Computed values

Crystal & Space group & Case & Functional & Strain energy [meV/atom] & Uniaxial tensile stress (negative in compression) [GPa] \\
\hline
TiO2 & Pna21 & +2% uniaxial strain along [010], other dimensions held & PBEsol & 3.328 & 2.208 \\